compound & functional & spacing [Å] \\
\hline
Ir(001) on Bi2O3(−101) (bismite structure) & r2SCAN+rVV10 & 2.05 \\
Ru (0001)/orthorhombic perovskite-structured LaScO$_3$ (001) interface & r2SCAN+rVV10 & 1.72 \\
K(110) on Li2O(110) (antifluorite structure) & r2SCAN+rVV10 & 2.75 \\
Mg (0001)/B-terminated aluminium diboride-structured AlB$_2$ (10$\bar{1}$4) interface & r2SCAN+rVV10 & 1.45 \\
Ag (001)/SiO$_2$ (001) (α-cristobalite type) interface & r2SCAN+rVV10 & 1.10 \\
CuAu (101)/X2 oxyorthosilicate-structured Y$_2$SiO$_5$ ($\bar{1}$11) interface & r2SCAN+rVV10 & 2.10 \\
Sn (100)/orthorhombic perovskite-structured LaScO$_3$ (001) interface & r2SCAN+rVV10 & 2.15 \\
Ru (0001)/fluorite-structured CeO$_2$ (110) interface & r2SCAN+rVV10 & 1.91 \\
Pd(111) on Al-ended LiAlO2(101) (γ-LiAlO2 structure) & r2SCAN+rVV10 & 1.74 \\
Ru (0001)/wolframite-structured ZnWO$_4$ (010) interface & r2SCAN+rVV10 & 1.93 \\
Mo(110) on MgF2(100) (rutile structure) & r2SCAN+rVV10 & 2.16 \\
Ti(0001) on Li2O(110) (antifluorite structure) & r2SCAN+rVV10 & 2.30 \\
Pd (111)/TiO2-terminated cubic perovskite-structured BaTiO$_3$ (001) interface & r2SCAN+rVV10 & 2.21 \\
Mo(110) on IrSi(011) (MnP structure) & r2SCAN+rVV10 & 1.89 \\
Pd (111)/Ga$_2$O$_3$ (0001) (corundum type) interface & r2SCAN+rVV10 & 2.04 \\
Ni (111)/W-terminated CuAl2-structured W$_2$B (001) interface & r2SCAN+rVV10 & 2.05 \\
Pt (001)/M′-fergusonite-structured YTaO$_4$ (010) interface & r2SCAN+rVV10 & 2.04 \\
Cu3Au(111) on ZnTiO3(10−14) (ilmenite structure) & r2SCAN+rVV10 & 1.59 \\
Cr (110)/pseudobrookite-structured Ta$_3$N$_5$ (011) interface & r2SCAN+rVV10 & 0.95 \\
TiAl (101)/orthorhombic perovskite-structured YAlO$_3$ (100) interface & r2SCAN+rVV10 & 1.71 \\
Os(0001) on Na2O(111) (antifluorite structure) & r2SCAN+rVV10 & 2.94 \\
Sb(0001) on SiC(11−20) (4H structure) & r2SCAN+rVV10 & 2.14 \\
Ba(110) on Sr-ended SrHfO3(101) (orthorhombic perovskite structure) & r2SCAN+rVV10 & 2.63 \\
Bi (0001)/rock salt-structured VN (001) interface & r2SCAN+rVV10 & 2.82 \\
Bi(0001) on BAs(110) (zinc blende structure) & r2SCAN+rVV10 & 2.23 \\
RuAl(110) on HfO2(110) (polar orthorhombic hafnia structure) & r2SCAN+rVV10 & 2.10 \\
Pb (111)/ζ-Fe2N-structured Mo$_2$C (101) interface & r2SCAN+rVV10 & 2.00 \\
RuAl (110)/B-terminated CuAl2-structured Ta$_2$B (001) interface & r2SCAN+rVV10 & 1.58 \\
Pt (111)/β-NaFeO2-structured MgSiN$_2$ (010) interface & r2SCAN+rVV10 & 2.00 \\
Mo (110)/In$_2$O$_3$ (0001) (corundum type) interface & r2SCAN+rVV10 & 1.96 \\
Sc (0001)/zircon-structured ZrSiO$_4$ (100) interface & r2SCAN+rVV10 & 1.57 \\
Sn (100)/fluorite-structured CaF$_2$ (111) interface & r2SCAN+rVV10 & 2.98 \\